First-principles data

According to SevenNet-l3i5+D3(BJ) (machine-learned potential), rhombohedral In$_6$GaN$_7$ (R3, No. 146) has an E$_{form}$ of -0.09 eV per atom.
According to OFR2, trigonal Zr$_3$NbGa$_2$C$_2$ (P$\bar{3}$m1, No. 164) (remark: doubtful: it includes the strain energy of another functional's geometry) has an E$_{form}$ of -0.78 eV per atom.
At the LAK level, orthorhombic Pb$_4$SSe$_2$Te (Imma, No. 74) (ordered Imma structure with 62% unlike-atom pairs) (remark: doubtful: it includes the strain energy of another functional's geometry) shows an E$_{form}$ of -0.62 eV per atom.
According to MACE-MPA-0 (machine-learned potential), Zn4HgS4Te (Cm) has an E$_{form}$ of -0.59 eV per atom.
At the r2SCAN meta-GGA level, tetragonal LaZnAl$_2$Ge (I4mm, No. 107) shows an E$_{form}$ of -0.51 eV per atom.
According to r2SCAN meta-GGA, triclinic BaCaZnSe$_3$ (P1, No. 1) (ordered P1 structure with 67% unlike-atom pairs) has an E$_{form}$ of -1.74 eV per atom.
At the r2SCAN meta-GGA level, InGaAl4Sb4P2 (Cm) shows an E$_{form}$ of -0.30 eV per atom.
At the DFT (PBEsol) level, tetragonal Cs$_5$CuO$_2$Te (P4/mmm, No. 123) shows an E$_{form}$ of -1.08 eV per atom.
At the HSE06 hybrid DFT level, cubic Pd$_7$Cd (Fm$\bar{3}$m, No. 225) shows an E$_{form}$ of -0.20 eV per atom.
According to BLYP, B2 PuTe has an E$_{form}$ of -1.09 eV per atom.
According to rev-vdW-DF2, ReTe2 (P-3m1) has an E$_{form}$ of 0.32 eV per atom.
According to DFT (PBEsol), orthorhombic Ba$_3$GeBr$_2$ (Immm, No. 71) has an E$_{form}$ of -1.48 eV per atom.
According to DFT (PBEsol), cubic BaSrCrSnO$_6$ (F$\bar{4}$3m, No. 216) has an E$_{form}$ of -2.36 eV per atom.
According to OFR2, rhombohedral La$_2$Co$_2$Si (R$\bar{3}$m, No. 166) (remark: doubtful: it includes the strain energy of another functional's geometry) has an E$_{form}$ of -0.41 eV per atom.
At the rev-vdW-DF2 level, monoclinic CoSCl (C2/m, No. 12) shows an E$_{form}$ of -0.70 eV per atom.
According to DFT (PBEsol), orthorhombic Ga$_2$SSe$_2$ (Immm, No. 71) has an E$_{form}$ of -0.39 eV per atom.
According to HSE06 hybrid DFT, HfPtSe2Te2 (P-3m1) (remark: doubtful: it includes the strain energy of another functional's geometry) has an E$_{form}$ of -0.72 eV per atom.
According to AM05, tetragonal TaCo$_2$Al$_5$ (I4/mmm, No. 139) (remark: doubtful: it includes the strain energy of another functional's geometry) has an E$_{form}$ of -0.46 eV per atom.
According to MS-B86bl, tetragonal NdIrSb (I4$_1$md, No. 109) (remark: doubtful: it includes the strain energy of another functional's geometry) has an E$_{form}$ of -0.77 eV per atom.
According to r2SCAN meta-GGA, tetragonal TiCo$_4$Ge$_3$ (I4/mmm, No. 139) has an E$_{form}$ of -0.20 eV per atom.
According to r2SCAN meta-GGA, TiV3Co4Si4 (Pm) has an E$_{form}$ of -0.61 eV per atom.
At the RPA@PBEsol level, tetragonal MnFe$_4$Co$_2$Pd (I4/mmm, No. 139) (remark: doubtful: it includes the strain energy of another functional's geometry) shows an E$_{form}$ of -0.01 eV per atom.
According to HSE06 hybrid DFT, trigonal In$_3$GaAs$_2$Sb$_2$ (P3m1, No. 156) (remark: doubtful: it includes the strain energy of another functional's geometry) has an E$_{form}$ of -0.24 eV per atom.
At the r2SCAN meta-GGA level, Mg3VNi4 (R-3m) shows an E$_{form}$ of -0.09 eV per atom.
At the HSE06 hybrid DFT level, PbBi2O4 (C2/m) shows an E$_{form}$ of -0.91 eV per atom.
According to OFR2, HfTiAsSb (P63mc) has an E$_{form}$ of -0.70 eV per atom.
According to rev-vdW-DF2, tetragonal KCuBi$_2$O$_2$S$_2$ (P$\bar{4}$m2, No. 115) has an E$_{form}$ of -0.73 eV per atom.
According to vdW-DF-cx, cubic Pb$_2$ScBiO$_6$ (Fm$\bar{3}$m, No. 225) (remark: doubtful: it includes the strain energy of another functional's geometry) has an E$_{form}$ of -1.68 eV per atom.
At the WC level, orthorhombic Ca$_2$CdSb$_2$ (Cmc2$_1$, No. 36) shows an E$_{form}$ of -0.85 eV per atom.
At the DFT (PBEsol) level, orthorhombic SnPtS$_2$Te$_2$ (Imm2, No. 44) shows an E$_{form}$ of -0.28 eV per atom.
According to rev-vdW-DF2, ordered Bi2S0.5Se0.5Te2 (R3m) has an E$_{form}$ of -0.29 eV per atom.
According to WC, TaPd6Sb (P4/mmm) (remark: doubtful: it includes the strain energy of another functional's geometry) has an E$_{form}$ of -0.42 eV per atom.